DFT results

- Ta2ZnBr5Cl (No. 8): vdW-DF2 (remark: doubtful: it includes the strain energy of another functional's geometry) energy relative to the composition-weighted average of Ta2ZnBr6 and Ta2ZnCl6 in their C2/m forms 6.290 meV/atom